DFT results

Crystal	Symmetry	System	Method	Remark	Result	lab value
ScSbSeTe2	-	sheet, +2.4% biaxial strain in its plane	PET-OMAD-S (machine-learned potential)	without LO-TO splitting	highest phonon wavenumber at q = 0 (without LO–TO splitting) 237 cm-1	-
tungsten disulfide	-	2D sheet, biaxially strained in plane by +2%	PBEsol	-	electron affinity (EA) 4.17 eV	-
zinc-blende ZnO	-	-	PBE	-	cell parameter a 4.619 Å; volumetric mass density 5.486 g/cm3; ⟨d_NN⟩ 2.000 Å; shortest Zn–X distance (X in the first shell) 2.000 Å; maximum distance from Zn to its first-shell neighbors 2.000 Å	a = 4.463 Å (zinc blende); ZnO (phase not stated): density = 5606 kg/m³ (hexagonal)
Hf2ZrFe6Ni3	R-3m	-	PBE	-	maximum local spin moment 2.030 μB	-
Sc2TaNbO8	P2	[100] axis strained uniaxially by -1.2%	TPSS	doubtful	orientationally averaged effective hole mass (harmonic average) 1.797 m₀	-
Sr2HfSnO6	P4/mmm	-	PBEsol	doubtful	orientationally averaged effective hole mass (harmonic average) 1.287 m₀	-
ScInS2Te	Imm2	-	PBE	-	cell parameter a 7.670 Å; lattice parameter b 7.885 Å; c-axis lattice parameter 11.15 Å; volumetric mass density 3.462 g/cm3; ⟨d_NN⟩ 2.541 Å	-
ordered TiS1.5Se0.5	-	2D sheet, in the Hf2S3Se lattice	HSE06	doubtful: the cells may differ in a second way, such as a distortion that only some of them made, so their differences needn't come from the stated change	calculated band gap 1.37 eV	-
Ag2Co2AlGaO6	Pmm2	+1.2% (001) biaxial strain	PBE	not the ground state	N(E) within ~0.4 eV of E_F 0.421 states/eV per atom; spin polarisation near the Fermi level -89.84 %; maximum local spin moment 2.395 μB; total energy per atom referenced to zero strain 2.355 meV atom⁻¹; average of the two in-plane principal stresses (tension taken as positive) 1.934 GPa	-
Na2LaNdO4	I-4m2	-	MACE-MPA-0 (machine-learned potential)	-	incompressibility 87 GPa	-
In2GaP3	Imm2	-	PET-MAD-S 1.6 (machine-learned potential)	-	formation energy -0.41 eV atom⁻¹	-
YScIn2N4	R-3m	[11-20] axis strained uniaxially by -4.5%	PBEsol0	-	calculated minimum direct band gap 3.504 eV	-